{"formula": "shorted Hf0.5Zr0.5O2 FeCAP (Pca21 phase, (001) orientation) with RuAl(110) on both sides", "case": "8 cation planes thick, ordered alloy, CsCl-type RuAl strained to fit the film, abrupt single-domain model, polarization counted from cubic fluorite, with 1/2 O removed and 1/2 N added for each outermost cation at its top interface, polarized away from the top interface, at the interface that the polarization points away from", "xc": "r2SCAN+rVV10", "remark": "not checked against measurements", "areal number density of film O to electrode Al contacts [per nm²]": 5.0, "shortest distance from a film oxygen atom to an electrode aluminum atom [Å]": 1.85, "average O(film)–Al(electrode) contact distance [Å]": 1.88, "areal number density of film N to electrode Al contacts [per nm²]": 3.8, "shortest distance from a film nitrogen atom to an electrode aluminum atom [Å]": 1.88, "average N(film)–Al(electrode) contact distance [Å]": 1.89}
{"formula": "cubic scandium oxide", "sg": "Ia-3, no. 206", "case": "nitrogen incorporated on the oxygen sublattice (NO), total magnetization (μB): 1 for q = +4, 2 for q = +3, metastable minimum for q = +3", "xc": "HSE06 hybrid DFT", "remark": "it has rearranged away from the named sites; one charge is never the lowest (negative U); a lower electronic state was found; such values missed their lab check", "Franck–Condon shift d_FC in charge state +4, from the geometry of charge state +3 [eV]": 1.17, "S_HR in charge state +4, from the geometry of charge state +3": 27, "effective phonon energy ħΩ in charge state +4, along the +4/+3 configuration coordinate [meV]": 38, "Franck–Condon shift d_FC in charge state +3, from the geometry of charge state +4 [eV]": 1.15, "S_HR in charge state +3, from the geometry of charge state +4": 25, "effective phonon energy ħΩ in charge state +3, along the +4/+3 configuration coordinate [meV]": 39}
{"formula": "clean wz-ZnO(10-10) surface", "case": "surface Zn atom (bonded to 3 O, and to S of the adsorbate; 0.1 Å above the adsorbate-free surface's top heavy atom; Zn-O 1.96 to 2.09 Å, Zn-adsorbate S 2.34 Å) beside reacted H2S (split into SH (on Zn) and H (on O)), areal coverage of 0.75 per square nanometer", "xc": "HSE06 ΔSCF on r2SCAN+rVV10 geometries", "remark": "its lab check passed, but had no case like this; its calibration, in a metal, may not carry over; other products may be lower", "Zn 2p3/2 core-level binding energy (CLBE, from the surface's pre-adsorption vacuum level, aligned to one measured peak) [eV]": 1026.97}
{"formula": "polar Pca2_1 ZrO2(111) slab between the (0001) faces of two ruthenium electrodes shorted together", "case": "6 cation planes thick, hcp Ru strained to fit the film, abrupt single-domain model, polarization counted from cubic fluorite, with 1/2 N added for each outermost cation at its top interface, polarized away from the top interface", "xc": "PBEsol on r2SCAN+rVV10 geometries", "remark": "not checked against measurements", "shift in the top-electrode electron injection barrier, referenced to the stoichiometric interface [eV]": 0.25}